DFT results

Q: What does HSE06 hybrid DFT give for H<sub>i</sub>–La<sub>Zr</sub> in monoclinic ZrO<sub>2</sub> (lowest-energy structure taken separately for each charge) (remark: not checked against measurements)?
A: The relaxation volume in charge state -2 with the Fermi level at the valence band maximum is 13.7 Å3, the defect relaxation volume in charge state -2 at E<sub>F</sub> = E<sub>CBM</sub> is 14.9 Å3, the sensitivity of the defect formation energy to biaxial tensile strain in the (001) plane, charge state -2, electron chemical potential at the VBM is -276 meV/% and the strain sensitivity of the charged-state formation energy at the VBM, q = -2, uniaxial tensile stress along [100], signed per unit tensile strain is -111 meV/%.